crystal; space group; system; method; remark; average length of the germanium–sulfur bonds in this structure [Å]; average length of the palladium–sulfur bonds in this structure [Å]
Ge0.938Pd0.062S; Pnma; random substitutional alloy; r2SCAN+rVV10; The cell didn't keep the structure that is given, since its layers have bonded to each other (one Pd-S contact between them has closed from 3.23 to 2.46 Å), so its values are those of a distorted form; 2.43; 2.36